Simulation summary

- ThGeTe4 (Cmc2_1, #36): rev-vdW-DF2 total magnetic moment per atom 0.00 μB/atom